Calculations on AgCuSn2 in P4/mmm with PET-OMat-S (machine-learned potential) yield a cell volume per atom of 21 Å³ per atom. Calculations on Rb3WO3F3 in R3 (at the lattice parameters of K3WO3F3) with LDA yield a calculated band gap E_g of 4.7 eV. Calculations on B2Al4P5As in P3m1 with PBEsol (remark: doubtful) yield a static k value of 11. Calculations on YPd2Al3 in P6/mmm with vdW-DF3-opt2 (remark: without LO-TO splitting) yield a highest optical phonon frequency at Γ of 453 cm⁻¹. With r2SCAN, we obtain for KLiMg2As2 in P4mm a density of 2.695 g cm⁻³, an average nearest-neighbour interatomic distance of 2.833 angstrom, an a-axis lattice constant of 4.368 angstrom, a unit cell dimension c of 7.897 angstrom and a mean distance d_avg of the 9 nearest atoms from the Li site of 3.170 angstrom. With HSE06, we obtain for ZrMn2O6 in P-31m (under 10 GPa) (remark: not the ground state) a calculated band gap E_g of 3.7 eV. Calculations on NiSc2O in R3m with PBEsol yield a stiffness matrix element C44 of 52.56 GPa, a VRH Poisson's ratio of 0.337, an isotropic aggregate V_P of 6.207 km s⁻¹, a S-wave velocity of the polycrystalline material of 3.080 km s⁻¹ and a Debye temperature from elastic constants of 432.0 K. Calculations on In5NP2As2 in R3m with r2SCAN+D3(BJ)-ATM yield a cell volume per atom of 24 Å³ per atom.